Simulation summary

Calculations on a neutral Sn-on-Zn antisite defect in monoclinic ZnSnBaSb2 (Cc) (30 atoms per supercell, pure elements as reference) with r2SCAN meta-GGA yield an E_form of 1.01 eV. Calculations on triclinic CaSr2Ba8 (P-1) with r2SCAN meta-GGA yield a unit-cell parameter a of 7.025 Å, a unit cell dimension b of 8.200 Å and a cell length c of 12.16 Å. With r2SCAN meta-GGA, we obtain for hexagonal Rh3Ta (P6_3/mmc) a unit-cell parameter a of 5.498 Å, a cell length c of 4.409 Å, a density ρ of 14.09 g/cc, an average nearest-neighbor distance ⟨d_NN⟩ of 2.710 Å and a minimum atomic pair distance r_min of 2.704 Å. With r2SCAN meta-GGA, we obtain for the (100) surface of BaAu3Ge (I4mm) (11.9 Å film) a calculated band-gap energy of 0.00 eV. Calculations on SrCaSi4 (I-4m2) with r2SCAN meta-GGA yield a calculated band-gap energy of 0.00 eV. With DFT (PBEsol), we obtain for orthorhombic Ag6Rh2NdLa7 (Fmm2) (remark: doubtful: the k-mesh, or the interpolation on it, may be too coarse) a unit-cell parameter a of 7.905 Å, a unit cell dimension b of 9.596 Å and a cell length c of 22.01 Å. Calculations on a Zn substitutional on Al (next to 12 Al) in cubic Al7Au (Fm-3m) (site fraction 1/56) with HSE06 hybrid DFT yield an energy of substitution of 0.26 eV. With r2SCAN meta-GGA, we obtain for the (001) orthorhombic AgCeSi2 surface (Cmcm) (slab thickness = 4.1 Å) (remark: doubtful) a workfunction of 3.98 eV. With r2SCAN meta-GGA, we obtain for the (100) surface of HfZrN2O (I4mm) (8.0 Å film) a valence band maximum below the vacuum level of 4.92 eV. Calculations on tetragonal InPd9Nb2 (P4/mmm) with r2SCAN meta-GGA yield a density of states within about 0.4 eV of the Fermi energy of 0.745 states/eV per atom. Calculations on tetragonal Ta3Zr2C5 (I4/mmm) with MACE-MPA-0 (machine-learned potential) yield an average volume per atom of 11.9 Å³ per atom. With DFT (PBEsol), we obtain for a Ge substitutional on Au in cubic In2Au (Fm-3m) (site fraction 1/8) (remark: doubtful) an energy of substitution of 1.11 eV. With r2SCAN meta-GGA, we obtain for the (010) orthorhombic Pd3Ge surface (Pnma) (slab thickness = 3.9 Å) a surface energy of 1.62 J/m^2. Calculations on Y substituting for Yb in YbOs2 (P63/mmc) (1 in 12) with PET-OMat-S (machine-learned potential) yield an energy of substitution of 0.14 eV. Calculations on a neutral P-on-As antisite defect (next to 4 In) in orthorhombic Ga3In3P4As2 (Pmm2) (24-atom supercell) with r2SCAN meta-GGA yield a mean radial displacement of the defect's first coordination shell (positive outward) of -0.057 Å and a greatest distance moved by any host atom of 0.059 Å. Calculations on the (110) surface of Ti2NbCN2 (I4mm) (10.7 Å film) with WC yield a workfunction of 3.10 eV.